1. Au8Pd (space group #139), (110) facet, film 12.2 angstroms in thickness: WC WF 5.09 eV
2. Rh2O3(II)-type aluminum(III) oxide, aluminum-site germanium, 1 of 16 replaced: LDA total spin moment per cell 0.976 Bohr magnetons, largest local spin magnetic moment μ_spin 0.340 Bohr magnetons
3. AgAl4Co2Cu (space group #21): HSEsol average DOS within approximately ±0.4 eV of the Fermi level 0.102 states/eV per atom
4. As4Co3La2Pt (space group #115): PBEsol+DMFT maximum long-time d-shell magnetic moment in the paramagnetic phase 0.971 Bohr magnetons, largest instantaneous d-shell moment m_inst 1.605 Bohr magnetons